First-principles data

## (101̄)-oriented CuF₆Ru surface (No. 2), top layer a half-occupied layer of F, then 2 F and CuRu
DFT (r2SCAN) results
surface energy σ: 0.3 J/m^2

## La₂O₄SeSi (No. 57), missing O atom, site 8e at 0.23 0.58 0.03
r²SCAN with HSE06 band edges results
number of unpaired electrons per defect of charge +2: 0.00
number of unpaired electrons per defect of charge 0: 0.00
number of unpaired electrons per defect of charge -1: 1
number of unpaired electrons per defect of charge -2: 0.00

## perovskite CaS₃Zr, N on the S site, site 4c at 0.46 0.25 0.63, in the growth that favours it most
r²SCAN with HSE06 band edges results
formation energy at the VBM for charge state +3: 1.00 eV
formation energy at the VBM for charge state +2: 1.61 eV
formation energy at the VBM for charge state +1: 2.35 eV
formation energy at the VBM for charge state -1: 2.73 eV

## La3MnGaS7 (P63), (11-20) surface, ending in La over LaS2
DFT (r2SCAN) results
surface energy σ: 0.8 J/m^2

## C (Fd-3m), Mg on C's site next to interstitial C
hybrid DFT (HSE06) results
remark: shallow levels aren't counted
most negative stable charge state: -2 e

## MgBeSn2P4 (I-4), (112) surface, ending in 2 P (out of 3 P) over MgBeSn2 and, on the other side, ending in P (out of 3 P) over P
DFT (r2SCAN) results
surface energy γ̄ (mean of top and bottom surfaces): 1.11 J/m^2
mean tensile surface stress averaged over in-plane directions: 0.6 N/m

## BiCa₂O₆V (No. 36), Li on the Ca site, in the growth that favours it most
r²SCAN with HSE06 band edges results
remark: further charges may be stable
energy of defect formation with the Fermi level at the gap centre: 0.24 eV

## Ge2TeSe (Pm), F on Te's site
hybrid DFT (HSE06) results
(+1/0) charge transition level above the VBM: 0.20 eV
(+1/0) charge transition level below the CBM: 0.00 eV

## AgCdCuGeSe₄ (No. 82), missing Ge atom
r²SCAN+rVV10 with HSE06 band edges results
number of unpaired electrons per defect of charge -1: 3
number of unpaired electrons per defect of charge -2: 2

## (0001)-oriented BaCu₂S₄Sn surface (No. 152), top layer a half-occupied layer of Ba, then S, from the bulk band edges
DFT (r2SCAN) results
valence band maximum below the vacuum level: 3.5 eV

## C₁₂H₆Li₂O₄ (No. 14), F on the O site, site 4e at 0.1 0.67 0.57, in equilibrium with the phases into which the crystal would decompose
r²SCAN+rVV10 with HSE06 band edges results
remark: further charges may be stable
energy of defect formation with the Fermi level at the gap centre: 2.29 eV

## (001)-oriented AlCuGa₄Te₈ surface (No. 111), top layer a half-occupied layer of Cu, then 2 Te
r²SCAN+rVV10 results
displacement of surface copper atoms away from the middle of the slab: -1.20 angstrom

## O₆ScY₃ (No. 36), N on the O site, site 4a at 0 0.48 0.83
hybrid DFT (HSE06) results
(+3/+2) charge transition level above the VBM: 0.47 eV
(+3/+2) charge transition level below the CBM: 4.92 eV
(+2/+1) charge transition level above the VBM: 1.12 eV
(+2/+1) charge transition level below the CBM: 4.27 eV
(+1/0) charge transition level above the VBM: 1.59 eV
(+1/0) charge transition level below the CBM: 3.80 eV

## Y8Ge3AsTe4 (R-3m), (01-12) surface, ending in 2 Y over Ge2Te2
r²SCAN+rVV10 results
workfunction: 3.6 eV

## (100)-oriented B₂Fe₃ surface (No. 127), top layer Fe, then B
DFT (r2SCAN) results
mean of the two principal surface stresses (tension positive): 2.5 N/m

## Mo₂SSe₃ (No. 156), F on the S site
r²SCAN+rVV10 with HSE06 band edges results
zero-phonon line for electron capture in charge state +1: 0.70 eV
E_rel (e⁻ capture at q = +1): 0.25 eV
mean phonon energy of the q → q − 1 electron-capture transition with q = +1: 16 meV
Huang–Rhys factor S (lower bound, electron capture, q = +1): 15.5
classical barrier for electron capture by multiphonon emission at a center of charge +1: 0.21 eV
PL band maximum ħω_max for radiative capture of a CBM electron in charge state +1: 0.45 eV